Computed values

compound; space group; method; cell volume per atom [Å^3/atom]
LaBiSc₂O₆; R32; MACE-MPA-0 (machine-learned potential); 13.6